We ran DFT (r2SCAN) on interstitial Mo in tantalum disilicide (P6222, no. 180) and found that its net Bader charge of molybdenum is -1.12 e, its μ(Mo) is 0.0 μB, its relaxation volume is 25.9 Å^3, its d_min(Mo-Si) is 2.24 Å and its d_min(Mo-Ta) is 2.62 Å.
We ran DFT (r2SCAN) on Ca vacancy in Al2Ca (Fd-3m) and found that its relaxation volume in a 192-site supercell is -6.5 Å^3 and its shortest vacancy–Ca distance is 3.28 Å.
When a C atom (bonded to H and 2 C) of intact adsorbed acetylacetone (enol) on Mo(110)-(2×1) with 0.5 ML of O in threefold hollow sites (surface coverage 0.89 nm⁻²) is calculated with r2SCAN on r2SCAN+rVV10 geometries (remark: at best metastable, as a reacted form is lower), the Bader charge on C in the ground state is 0.16 e, the final-state Bader charge of C, including the core-hole charge is -1.25 e and the adsorbate's uptake of Bader electrons in response to core ionisation (overstates the charge transfer) is 0.79.
We ran transition-state theory on optB88-vdW//r2SCAN+rVV10 on the reaction Si-H* + GeH4 → Si-GeH3* + H2 on H/Si0.5Ge0.5(100)-(2×1) (two H per dimer, one on each atom) (at a gas pressure of 10 Pa, in a 1.22 nm² simulation cell) (remark: r2SCAN+rVV10 missed its lab check on sticking probabilities; one random arrangement of the alloy; other bonds change too; with estimated vibrations) and found that its log10 of the rate constant from the adsorbed state in s⁻¹ at 250 °C is -7.7.